crystal & space group & functional & remark & hole mass (harmonic mean over directions) [m_e] \\
\hline
TaSbO$_{5}$ & I4mm & r2SCAN+rVV10 & doubtful & 1.445 \\